Calculated properties

| compound | space group | system | theory | remark | ²⁷Al quadrupolar coupling constant [MHz] | Voronoi spin population of the atom [electrons] |
|---|---|---|---|---|---|---|
| alpha-Al2O3 | R-3c | C on Al's site next to Zn on Al's site, charge +2, spin 1, about C1 symmetry, nucleus: Al with 6 O at 1.79 to 2.00 Å, 3.32 Å from the atom with the most spin | DD-PBE0 on HSE06 geometries | - | -4.50 | -0.009 |
| 2H-AlN | - | pair made of substitutional Ge on the Al site and substitutional Li on the Al site, charge +1, spin 1, about C1 symmetry, nucleus: Al with 4 N at 1.86 to 1.90 Å, 4.61 Å from the atom with the most spin | r²SCAN on HSE06 geometries | the ground state is unsure | -3.82 | -0.003 |